PBE run on Al3B4N6P in Imm2, biaxially strained by +3% in the (100) plane finished: density of states within about 0.4 eV of the Fermi level = 0.083 states/eV per atom, energy relative to the unstrained cell = 24.62 meV/atom, mean in-plane stress, positive in tension = 14.76 GPa
r2SCAN run on alpha-quartz silica, biaxially strained by -0.75% in the (0001) plane (remark: doubtful) finished: hole mass (harmonic mean over directions) = 3.382 m_e
MACE-MPA-0 (machine-learned potential) run on MgCo4O5 in I-4 finished: bulk modulus = 160 GPa
PBEsol run on MnO4Ti in Cmmm finished: formation energy = -2.44 eV per atom
PBEsol run on Sc2AlP3 in P-6m2 finished: volume = 17.8 Å³ per atom
PBE run on AsNa3Se4 in P-42_1c finished: electron effective mass = 0.49 electron masses
PBEsol run on thallium bismuth selenide (TlBiSe2) in R-3m, biaxially strained by +2% in the (0001) plane finished: calculated band gap = 0.00 eV
PET-OMat-S+D3(BJ) (machine-learned potential) run on ordered AlSe0.625S0.375 in Pm finished: shear modulus (Hill average) = 17.65 GPa, Young's modulus (Hill average) = 44.19 GPa, Poisson's ratio (Hill average) = 0.252